First-principles data

Calculations on orthorhombic CuGaSiY in #63 with DFT (r2SCAN) yield a bulk modulus of 105 GPa.

Calculations on Ca2Lu3Zn2N5 in I4/mmm with DFT (r2SCAN) yield a width of the hyperbolic range of photon energy of 0.12 eV, a chroma C* of 8, a lightness L* of 54, a redness a* of -2, a yellowness b* of -8 and a least plasma energy over polarisations of 1.31 eV.

Calculations on orthorhombic Ge$_{3}$O$_{12}$SiSn$_{2}$ in #35 with MPB, on r2SCAN with the gap of HSE06 yield a shortest wavelength at which a waveguide's dispersion is anomalous of 528 nm.

Calculations on willemite (O$_{4}$SiZn$_{2}$) with DFT (PBEsol) yield a net moment of 0.00 μB/atom.